Calculated properties

α-cristobalite SiO2(101) with a single-silanol density of 4.9 nm⁻², reaction O-W(NtBu)2(NMe2)* + H2O2 → O-W(NtBu)2(OOH)* + HNMe2 (co-reactant's ligand exchange; following O-H* + W(NtBu)2(NMe2)2 → O-W(NtBu)2(NMe2)* + HNMe2; the grafted W is bonded to one O of the surface), 1.63 nm² cell by r2SCAN+rVV10 (remark: this method missed its lab check on barriers) => E_a (from the adsorbed state) 0.46 eV, ΔE‡ relative to separated reactants -0.34 eV, back-reaction barrier from the surface-bound products 0.76 eV, overall barrier height including desorption, max(E_j − E_i) over all states i and later states j 1.01 eV